Simulation summary

When the Hf_{Al}-Hf_{Al} associate in rhombohedral LaAlO3 is calculated with HSE06 (remark: the host may rearrange around Hf_Al–Hf_Al(-1)), the binding energy (positive if they attract) (Hf_Al(+1) + Hf_Al(+1) + 3 e⁻ → Hf_Al–Hf_Al(-1)) is 0.98 eV.